With PBEsol on HSE06 geometries, we obtain for Mn replacing Si in 4H-silicon carbide (4H polytype, charge state +1, S = 1, at the hexagonal Si site, approximately C_3v symmetry) (remark: may be spin-contaminated) a combined contribution of all carbon atoms to the net spin magnetisation of -0.20 electrons, a combined contribution of all manganese atoms to the net spin magnetisation of 2.04 electrons and a combined contribution of all silicon atoms to the net spin magnetisation of 0.16 electrons. With HSE06, we obtain for Cl on C's site in C (Fd-3m) (charge +2, spin 1/2, about C3v symmetry) a combined contribution of all carbon atoms to the net spin magnetisation of 0.82 electrons and a combined contribution of all chlorine atoms to the net spin magnetisation of 0.18 electrons.